HSE06 on r2SCAN geometries run on a-InGaZnO₄ at a low density of 5.24 g/cm³, O atom (neighbours Ga at 1.84 Å (which has 3 O), Zn at 1.88 Å (4 O), In at 2.15 Å (6 O), In at 2.61 Å (7 O); 2.95 Å from the defect) at an O vacancy (charge +1; the missing O was bonded to 1 In, 2 Ga and 1 Zn; nearest metals Ga at 1.8 Å, Ga at 1.9 Å, In at 2.7 Å, Zn at 2.9 Å and Zn at 3.7 Å) (remark: a learned potential made the glass; this form is never the stable one in HSE06) finished: spin-up minus spin-down s-electron count in the atomic PAW sphere = 0.006 electrons, p contribution to the atom's net spin in its projector augmented-wave (PAW) sphere = 0.056 electrons
DFT (r2SCAN) run on In-Ga-Zn oxide (amorphous, 1:3:6 metal atomic ratio), Ga atom (neighbours O at 1.85, 1.88 and 1.90 Å; nearest metal In at 3.06 Å; 2.57 Å from the defect) with the most spin in its sphere at an O vacancy holding one H (charge 0; as H on metal; the missing O was bonded to 2 In, 1 Ga and 1 Zn; nearest metals In at 1.9 Å, Zn at 2.0 Å, Ga at 2.6 Å, In at 2.6 Å and Zn at 3.0 Å) (remark: a learned potential made the glass; this form is never the stable one in HSE06) finished: spin-up minus spin-down s-electron count in the atomic PAW sphere = 0.133 electrons, p contribution to the atom's net spin in its projector augmented-wave (PAW) sphere = 0.117 electrons, atomic d spin population ρd within the PAW radius = 0.003 electrons
HSE06 on r2SCAN geometries run on amorphous In-Ga-Zn oxide (In:Ga:Zn = 3:1:1), In atom (neighbours O at 2.06, 2.09, 2.29 and 2.30 Å; H at 1.79 Å; nearest metal Zn at 3.14 Å; 1.79 Å from the defect) at an O vacancy holding one H (charge 0; as H on metal; the missing O was bonded to 4 In; nearest metals In at 2.1 Å, In at 2.1 Å, In at 2.6 Å, In at 2.6 Å and In at 2.9 Å) (remark: a learned potential made the glass; it may ionize in a larger cell; this form is never the stable one in HSE06) finished: spin-up minus spin-down s-electron count in the atomic PAW sphere = 0.019 electrons, p contribution to the atom's net spin in its projector augmented-wave (PAW) sphere = 0.015 electrons, atomic d spin population ρd within the PAW radius = 0.002 electrons
LAK on r2SCAN geometries run on amorphous Ga₂O₃ (a-Ga₂O₃), Ga atom (neighbours O at 1.87, 1.93 and 1.96 Å; nearest metal Ga at 3.16 Å; 1.71 Å from the defect) with the most spin in its sphere at an O vacancy (charge +1; the missing O was bonded to 3 Ga; nearest metals Ga at 1.7 Å, Ga at 2.5 Å, Ga at 2.6 Å, Ga at 3.6 Å and Ga at 3.6 Å) (remark: a learned potential made the glass; this form is never the stable one in HSE06) finished: spin-up minus spin-down s-electron count in the atomic PAW sphere = 0.222 electrons, p contribution to the atom's net spin in its projector augmented-wave (PAW) sphere = 0.121 electrons, atomic d spin population ρd within the PAW radius = -0.001 electrons
DFT (r2SCAN) run on In-Ga-Zn oxide (amorphous, 1:1:2 metal atomic ratio), In atom (neighbours O at 2.03, 2.13, 2.22, 2.23, 2.28 and 2.31 Å; nearest metal Zn at 3.14 Å; 4.95 Å from the defect) at an O vacancy holding one H (charge 0; as H on metal; the missing O was bonded to 3 In and 1 Zn; nearest metals Zn at 1.9 Å, In at 2.2 Å, In at 2.8 Å, In at 3.4 Å and Zn at 3.8 Å) (remark: a learned potential made the glass; this form is never the stable one in HSE06) finished: spin-up minus spin-down s-electron count in the atomic PAW sphere = 0.001 electrons, p contribution to the atom's net spin in its projector augmented-wave (PAW) sphere = 0.001 electrons, atomic d spin population ρd within the PAW radius = 0.000 electrons
DFT (r2SCAN) run on amorphous Ga-Zn oxide (Ga:Zn = 1:5), Zn atom (neighbours O at 1.96, 2.03 and 2.06 Å; nearest metal Zn at 2.55 Å; 4.14 Å from the defect) at an O vacancy holding one H (charge 0; as H on metal; the missing O was bonded to 1 Ga and 2 Zn; nearest metals Ga at 1.6 Å, Zn at 2.1 Å, Zn at 2.9 Å, Zn at 3.1 Å and Zn at 3.5 Å) (remark: a learned potential made the glass; this form is never the stable one in HSE06) finished: spin-up minus spin-down s-electron count in the atomic PAW sphere = 0.056 electrons, p contribution to the atom's net spin in its projector augmented-wave (PAW) sphere = 0.053 electrons, atomic d spin population ρd within the PAW radius = 0.013 electrons
HSE06 on r2SCAN geometries run on amorphous In-Ga-Zn oxide (In:Ga:Zn = 4:1:1), O atom (neighbours Zn at 1.96 Å (which has 4 O), Zn at 2.10 Å (5 O), In at 2.12 Å (4 O), In at 2.22 Å (6 O); 3.19 Å from the defect) at an O vacancy (charge +1; the missing O was bonded to 3 In and 1 Zn; nearest metals In at 2.0 Å, In at 2.3 Å, Zn at 2.4 Å, In at 2.4 Å and Zn at 3.2 Å) (remark: a learned potential made the glass; it may ionize in a larger cell; this form is never the stable one in HSE06) finished: spin-up minus spin-down s-electron count in the atomic PAW sphere = 0.005 electrons, p contribution to the atom's net spin in its projector augmented-wave (PAW) sphere = 0.041 electrons
DFT (r2SCAN) run on amorphous In-Zn oxide (In:Zn = 1:2), O atom (neighbours Zn at 1.90 Å (which has 4 O), Zn at 1.98 Å (3 O), Zn at 2.01 Å (4 O), In at 2.36 Å (6 O); 3.77 Å from the defect) at an O vacancy holding one H (charge 0; as H on metal; the missing O was bonded to 1 In and 3 Zn; nearest metals Zn at 2.0 Å, Zn at 2.2 Å, Zn at 2.3 Å, In at 2.4 Å and Zn at 2.7 Å) (remark: a learned potential made the glass; it may ionize in a larger cell; this form is never the stable one in HSE06) finished: spin-up minus spin-down s-electron count in the atomic PAW sphere = 0.006 electrons, p contribution to the atom's net spin in its projector augmented-wave (PAW) sphere = 0.064 electrons
LAK on r2SCAN geometries run on amorphous In-Ga-Zn oxide (In:Ga:Zn = 3:2:1), O atom (neighbours Ga at 1.86 Å (which has 3 O), Zn at 1.98 Å (4 O), In at 2.21 Å (6 O), In at 2.23 Å (6 O); 3.27 Å from the defect) at an O vacancy (charge +1; the missing O was bonded to 3 In and 1 Ga; nearest metals Ga at 1.8 Å, In at 2.3 Å, In at 2.6 Å, In at 2.7 Å and In at 3.7 Å) (remark: a learned potential made the glass; this form is never the stable one in HSE06) finished: spin-up minus spin-down s-electron count in the atomic PAW sphere = 0.004 electrons, p contribution to the atom's net spin in its projector augmented-wave (PAW) sphere = 0.038 electrons
HSE06 on r2SCAN geometries run on amorphous GaZnO_x (Ga/Zn = 1/1), O atom (neighbours Ga at 1.85 Å (which has 4 O), Ga at 1.86 Å (3 O), Zn at 2.00 Å (5 O); 3.38 Å from the defect) at an O vacancy (charge +1; the missing O was bonded to 2 Ga and 2 Zn; nearest metals Zn at 1.9 Å, Ga at 2.0 Å, Ga at 2.5 Å, Zn at 2.6 Å and Zn at 3.1 Å) (remark: a learned potential made the glass; this form is never the stable one in HSE06) finished: spin-up minus spin-down s-electron count in the atomic PAW sphere = 0.003 electrons, p contribution to the atom's net spin in its projector augmented-wave (PAW) sphere = 0.048 electrons
HSE06 on r2SCAN geometries run on amorphous InZnO_x (In/Zn = 1/5), Zn atom (neighbours O at 2.06, 2.07, 2.07, 2.11 and 2.23 Å; nearest metal Zn at 2.81 Å; 4.23 Å from the defect) at an O vacancy (charge +1; the missing O was bonded to 3 In; nearest metals In at 2.0 Å, In at 2.0 Å, In at 2.2 Å, Zn at 3.2 Å and Zn at 3.2 Å) (remark: a learned potential made the glass; it may ionize in a larger cell; this form is never the stable one in HSE06) finished: spin-up minus spin-down s-electron count in the atomic PAW sphere = 0.002 electrons, p contribution to the atom's net spin in its projector augmented-wave (PAW) sphere = 0.002 electrons, atomic d spin population ρd within the PAW radius = 0.001 electrons
LAK on r2SCAN geometries run on amorphous InZnO_x (In/Zn = 1/1), In atom (neighbours O at 2.16, 2.19, 2.22, 2.22, 2.25 and 2.31 Å; nearest metal Zn at 3.33 Å; 5.82 Å from the defect) at an O vacancy (charge +1; the missing O was bonded to 4 In; nearest metals In at 1.9 Å, In at 2.2 Å, In at 2.7 Å, In at 2.7 Å and Zn at 3.1 Å) (remark: a learned potential made the glass; it may ionize in a larger cell; this form is never the stable one in HSE06) finished: spin-up minus spin-down s-electron count in the atomic PAW sphere = 0.003 electrons, p contribution to the atom's net spin in its projector augmented-wave (PAW) sphere = 0.001 electrons, atomic d spin population ρd within the PAW radius = 0.000 electrons
HSE06 on r2SCAN geometries run on In-Ga-Zn oxide (amorphous, 1:4:1 metal atomic ratio), In atom (neighbours O at 2.03, 2.12, 2.24 and 2.25 Å; nearest metal Ga at 3.11 Å; 1.9 Å from the defect) at an O vacancy (charge +1; the missing O was bonded to 1 In and 1 Ga; nearest metals Ga at 1.9 Å, In at 1.9 Å, Ga at 2.7 Å, Zn at 3.0 Å and Ga at 3.6 Å) (remark: a learned potential made the glass; this form is never the stable one in HSE06) finished: spin-up minus spin-down s-electron count in the atomic PAW sphere = 0.066 electrons, p contribution to the atom's net spin in its projector augmented-wave (PAW) sphere = 0.056 electrons, atomic d spin population ρd within the PAW radius = 0.010 electrons
LAK on r2SCAN geometries run on In-Ga-Zn oxide (amorphous, 10:1:1 metal atomic ratio), In atom (neighbours O at 2.10, 2.11, 2.13, 2.15 and 2.22 Å; nearest metal In at 3.18 Å; 2.35 Å from the defect) at an O vacancy (charge +1; the missing O was bonded to 4 In; nearest metals In at 2.2 Å, In at 2.2 Å, In at 2.3 Å, In at 2.3 Å and In at 3.4 Å) (remark: a learned potential made the glass; it may ionize in a larger cell; this form is never the stable one in HSE06) finished: spin-up minus spin-down s-electron count in the atomic PAW sphere = 0.007 electrons, p contribution to the atom's net spin in its projector augmented-wave (PAW) sphere = 0.004 electrons, atomic d spin population ρd within the PAW radius = 0.005 electrons
DFT (r2SCAN) run on In-Ga-Zn oxide (amorphous, 1:1:4 metal atomic ratio), Zn atom (neighbours O at 1.87, 2.01 and 2.17 Å; H at 1.63 Å; nearest metal Ga at 2.62 Å; 1.37 Å from the defect) at an O vacancy holding one H (charge 0; as H on metal; the missing O was bonded to 2 Ga and 2 Zn; nearest metals Zn at 1.4 Å, Ga at 1.9 Å, Ga at 2.3 Å, Zn at 2.6 Å and Zn at 3.0 Å) (remark: a learned potential made the glass; this form is never the stable one in HSE06) finished: spin-up minus spin-down s-electron count in the atomic PAW sphere = -0.003 electrons, p contribution to the atom's net spin in its projector augmented-wave (PAW) sphere = 0.000 electrons, atomic d spin population ρd within the PAW radius = 0.021 electrons
LAK on r2SCAN geometries run on amorphous In-Ga oxide (In:Ga = 1:2), In atom (neighbours O at 2.10, 2.11, 2.21, 2.23, 2.36 and 2.46 Å; nearest metal Ga at 3.15 Å; 4.54 Å from the defect) at an O vacancy (charge +1; the missing O was bonded to 1 In and 2 Ga; nearest metals Ga at 1.7 Å, In at 2.1 Å, Ga at 2.5 Å, In at 3.1 Å and Ga at 3.6 Å) (remark: a learned potential made the glass; this form is never the stable one in HSE06) finished: spin-up minus spin-down s-electron count in the atomic PAW sphere = 0.001 electrons, p contribution to the atom's net spin in its projector augmented-wave (PAW) sphere = 0.000 electrons, atomic d spin population ρd within the PAW radius = 0.000 electrons
HSE06 on r2SCAN geometries run on amorphous Ga-Zn oxide (Ga:Zn = 5:1), O atom (neighbours Ga at 1.84 Å (which has 4 O), Ga at 1.89 Å (3 O), Ga at 1.94 Å (5 O); 2.78 Å from the defect) at an O vacancy (charge +1; the missing O was bonded to 3 Ga; nearest metals Ga at 1.6 Å, Ga at 2.3 Å, Ga at 2.5 Å, Ga at 2.9 Å and Ga at 3.3 Å) (remark: a learned potential made the glass; it may ionize in a larger cell; this form is never the stable one in HSE06) finished: spin-up minus spin-down s-electron count in the atomic PAW sphere = 0.008 electrons, p contribution to the atom's net spin in its projector augmented-wave (PAW) sphere = 0.029 electrons
LAK on r2SCAN geometries run on In-Ga-Zn oxide (amorphous, 3:1:2 metal atomic ratio), O atom (neighbours In at 2.08 Å (which has 5 O), In at 2.08 Å (4 O), In at 2.18 Å (5 O); 3.31 Å from the defect) at an O vacancy (charge +1; the missing O was bonded to 2 In and 1 Ga; nearest metals In at 1.9 Å, In at 2.1 Å, Ga at 2.3 Å, In at 3.3 Å and In at 3.7 Å) (remark: a learned potential made the glass; it may ionize in a larger cell; this form is never the stable one in HSE06) finished: spin-up minus spin-down s-electron count in the atomic PAW sphere = 0.004 electrons, p contribution to the atom's net spin in its projector augmented-wave (PAW) sphere = 0.059 electrons
DFT (r2SCAN) run on amorphous InZnO_x (In/Zn = 1/3), Zn atom (neighbours O at 2.00, 2.01, 2.05 and 2.08 Å; H at 1.68 Å; nearest metal Zn at 2.80 Å; 1.68 Å from the defect) at interstitial H (charge 0; as H on metal; nearest metals Zn at 1.7 Å, Zn at 2.0 Å, Zn at 2.2 Å, Zn at 2.7 Å and Zn at 2.8 Å) (remark: a learned potential made the glass; the structure isn't a minimum in HSE06; this form is never the stable one in HSE06) finished: spin-up minus spin-down s-electron count in the atomic PAW sphere = 0.000 electrons, p contribution to the atom's net spin in its projector augmented-wave (PAW) sphere = 0.014 electrons, atomic d spin population ρd within the PAW radius = 0.063 electrons
LAK on r2SCAN geometries run on amorphous InGaO_x (In/Ga = 1/5), O atom (neighbours Ga at 1.85 Å (which has 4 O), Ga at 1.85 Å (4 O), In at 2.13 Å (4 O); 2.86 Å from the defect) at an O vacancy (charge +1; the missing O was bonded to 1 In and 2 Ga; nearest metals Ga at 1.8 Å, In at 2.0 Å, Ga at 2.5 Å, Ga at 3.4 Å and Ga at 3.5 Å) (remark: a learned potential made the glass) finished: spin-up minus spin-down s-electron count in the atomic PAW sphere = 0.009 electrons, p contribution to the atom's net spin in its projector augmented-wave (PAW) sphere = 0.059 electrons
HSE06 on r2SCAN geometries run on amorphous In-Ga-Zn oxide (In:Ga:Zn = 2:3:1), Ga atom (neighbours O at 1.86, 1.91, 1.93 and 2.16 Å; nearest metal Ga at 2.96 Å; 1.78 Å from the defect) with the most spin in its sphere at an O vacancy (charge +1; the missing O was bonded to 1 In, 2 Ga and 1 Zn; nearest metals Ga at 1.8 Å, Ga at 2.3 Å, In at 2.3 Å, Zn at 2.8 Å and Ga at 3.4 Å) (remark: a learned potential made the glass; this form is never the stable one in HSE06) finished: spin-up minus spin-down s-electron count in the atomic PAW sphere = 0.085 electrons, p contribution to the atom's net spin in its projector augmented-wave (PAW) sphere = 0.094 electrons, atomic d spin population ρd within the PAW radius = 0.011 electrons
LAK on r2SCAN geometries run on amorphous In-Ga oxide (In:Ga = 3:1), In atom (neighbours O at 2.02, 2.10, 2.16, 2.21 and 2.28 Å; nearest metal In at 2.97 Å; 4.62 Å from the defect) at an O vacancy (charge +1; the missing O was bonded to 2 In and 1 Ga; nearest metals Ga at 1.8 Å, In at 2.5 Å, In at 2.6 Å, Ga at 2.9 Å and In at 3.6 Å) (remark: a learned potential made the glass; it may ionize in a larger cell; this form is never the stable one in HSE06) finished: spin-up minus spin-down s-electron count in the atomic PAW sphere = 0.002 electrons, p contribution to the atom's net spin in its projector augmented-wave (PAW) sphere = 0.000 electrons, atomic d spin population ρd within the PAW radius = 0.000 electrons
HSE06 on r2SCAN geometries run on In-Ga-Zn oxide (amorphous, 1:3:2 metal atomic ratio), Zn atom (neighbours O at 2.01, 2.02, 2.09 and 2.10 Å; H at 1.94 Å; nearest metal Ga at 2.89 Å; 1.94 Å from the defect) at interstitial H (charge 0; as H on metal; nearest metals Zn at 1.9 Å, In at 2.2 Å, Ga at 2.2 Å, Ga at 3.1 Å and Ga at 3.3 Å) (remark: a learned potential made the glass; the structure isn't a minimum in HSE06; this form is never the stable one in HSE06) finished: spin-up minus spin-down s-electron count in the atomic PAW sphere = -0.004 electrons, p contribution to the atom's net spin in its projector augmented-wave (PAW) sphere = 0.003 electrons, atomic d spin population ρd within the PAW radius = 0.021 electrons
HSE06 on r2SCAN geometries run on In-Ga-Zn oxide (amorphous, 1:2:1 metal atomic ratio), In atom (neighbours O at 2.04, 2.10, 2.15, 2.16 and 2.20 Å; nearest metal Ga at 3.01 Å; 3.77 Å from the defect) at an O vacancy (charge +1; the missing O was bonded to 1 Ga and 3 Zn; nearest metals Zn at 1.8 Å, Zn at 1.8 Å, Zn at 2.1 Å, Ga at 2.7 Å and In at 3.5 Å) (remark: a learned potential made the glass; it may ionize in a larger cell; this form is never the stable one in HSE06) finished: spin-up minus spin-down s-electron count in the atomic PAW sphere = 0.003 electrons, p contribution to the atom's net spin in its projector augmented-wave (PAW) sphere = 0.000 electrons, atomic d spin population ρd within the PAW radius = 0.000 electrons
LAK on r2SCAN geometries run on amorphous Ga-Zn oxide (Ga:Zn = 2:1), Zn atom (neighbours O at 1.91, 1.93, 1.94 and 2.03 Å; nearest metal Zn at 2.91 Å; 4.03 Å from the defect) at interstitial H (charge 0; as H on metal; nearest metals Zn at 1.7 Å, Zn at 1.8 Å, Zn at 2.1 Å, Ga at 3.3 Å and Ga at 3.5 Å) (remark: a learned potential made the glass; this form is never the stable one in HSE06) finished: spin-up minus spin-down s-electron count in the atomic PAW sphere = -0.003 electrons, p contribution to the atom's net spin in its projector augmented-wave (PAW) sphere = -0.002 electrons, atomic d spin population ρd within the PAW radius = 0.010 electrons
LAK on r2SCAN geometries run on amorphous In-Ga-Zn oxide (In:Ga:Zn = 4:2:3), Zn atom (neighbours O at 1.87, 1.93 and 1.96 Å; nearest metal Zn at 2.85 Å; 2.19 Å from the defect) at an O vacancy (charge +1; the missing O was bonded to 1 In, 1 Ga and 2 Zn; nearest metals Ga at 1.9 Å, Zn at 2.2 Å, Zn at 2.2 Å, In at 2.9 Å and Ga at 3.2 Å) (remark: a learned potential made the glass; this form is never the stable one in HSE06) finished: spin-up minus spin-down s-electron count in the atomic PAW sphere = 0.002 electrons, p contribution to the atom's net spin in its projector augmented-wave (PAW) sphere = 0.014 electrons, atomic d spin population ρd within the PAW radius = 0.017 electrons
LAK on r2SCAN geometries run on In-Ga-Zn oxide (amorphous, 5:1:3 metal atomic ratio), Zn atom (neighbours O at 1.90, 1.93 and 2.00 Å; nearest metal Zn at 2.94 Å; 2.0 Å from the defect) at an O vacancy (charge +1; the missing O was bonded to 1 Ga and 2 Zn; nearest metals Ga at 1.8 Å, Zn at 2.0 Å, Zn at 2.2 Å, In at 2.9 Å and Ga at 3.4 Å) (remark: a learned potential made the glass; this form is never the stable one in HSE06) finished: spin-up minus spin-down s-electron count in the atomic PAW sphere = 0.022 electrons, p contribution to the atom's net spin in its projector augmented-wave (PAW) sphere = 0.032 electrons, atomic d spin population ρd within the PAW radius = 0.009 electrons
HSE06 on r2SCAN geometries run on amorphous GaZnO_x (Ga/Zn = 1/2), O atom (neighbours Ga at 1.85 Å (which has 3 O), Ga at 1.97 Å (6 O), Zn at 2.02 Å (4 O), Zn at 2.12 Å (4 O); 3.33 Å from the defect) at an O vacancy holding one H (charge 0; as H on metal; the missing O was bonded to 2 Ga and 1 Zn; nearest metals Zn at 1.9 Å, Ga at 2.0 Å, Ga at 2.0 Å, Zn at 2.5 Å and Ga at 3.3 Å) (remark: a learned potential made the glass; it may ionize in a larger cell; this form is never the stable one in HSE06) finished: spin-up minus spin-down s-electron count in the atomic PAW sphere = 0.005 electrons, p contribution to the atom's net spin in its projector augmented-wave (PAW) sphere = 0.044 electrons